L10 NiFe (P4/mmm), (101) surface, 10.1 Å film by RPBE -> density of states N(E) averaged over approximately E$_F$ ± 0.2 eV 0.824 states/eV per atom, spin polarisation of the electronic states near the Fermi level -61.33 %, largest atomic spin magnetic moment 2.790 μ_B
orthorhombic Nb$_2$RuVO$_8$ (Immm) by r2SCAN (remark: doubtful) -> net spin moment 0.1 μB per atom
monoclinic Al$_2$In$_3$P$_3$As$_2$ (Cm) by PET-OMat-S (machine-learned potential) -> mean atomic volume 25 Å^3/atom
Sc2GaAlN4 (P4/mmm), (110) surface, 10.8 Å film by HSE06 -> calculated E$_g$ (direct) 1.532 eV
alpha-Ta(111), film thickness 7.6 Å by PBEsol -> WF 3.8 eV; vs experiment: work function = 4 eV (bcc, single crystal, (111) face, thermionic emission)
rock-salt ZnO(110), film thickness 10.6 Å by PBEsol -> WF 5.1 eV; vs experiment: ZnO (P63mc): work function = 4.3 eV (approximate, electron transport layer)
hexagonal Pb$_2$Mo (P6$_2$22) by r2SCAN -> mean atomic volume 22 Å^3/atom
monoclinic MoW$_3$Si$_8$ (P2/m) by PBEsol -> a 4.519 Å, b 4.527 Å, cell length c 7.836 Å
tetragonal Al$_4$Pt(110) (I4/m), film thickness 13.1 Å by PBEsol -> density of states N(E) averaged over approximately E$_F$ ± 0.2 eV 0.396 states/eV per atom
trigonal SnTaSe$_4$ (P$\bar{3}$m1), niobium atom occupying a tantalum lattice site, substitution level 1/4 by rev-vdW-DF2 -> density of states N(E) averaged over approximately E$_F$ ± 0.4 eV 0.360 states/eV per atom
tetragonal LaSbTe (P4/nmm), neutral lanthanum vacancy, 24-atom simulation cell by PBEsol (remark: doubtful) -> density of states N(E) averaged over approximately E$_F$ ± 0.4 eV 0.481 states/eV per atom
cubic Ti$_2$C, neutral titanium vacancy, in the carbon-rich limit, using a cell of 24 atoms by MACE-MPA-0 (machine-learned potential) -> formation energy 3.2 eV
face-centered cubic Au, neutral hydrogen interstitial, 27-atom simulation cell by PBE+D3(BJ) (remark: doubtful) -> density of states N(E) averaged over approximately E$_F$ ± 0.4 eV 0.303 states/eV per atom
orthorhombic Zn$_2$BeS$_2$Se (Imm2) by r2SCAN -> a 3.754 Å, b 11.18 Å, cell length c 5.341 Å, crystal density 4.189 g/cm^3, average nearest-neighbour interatomic distance 2.207 Å, minimum atomic pair distance r$_{min}$ 2.106 Å
tetragonal TiHfN$_2$ (P4/mmm), neutral hafnium vacancy, 32-atom simulation cell by PBE -> average outward movement of the atoms coordinating the defect site 0.024 Å, maximum change in position of a host atom 0.112 Å
rhombohedral AgScS$_2$(11$\bar{2}$0) (R3m), film thickness 5.5 Å by PBEsol -> EA 4.1 eV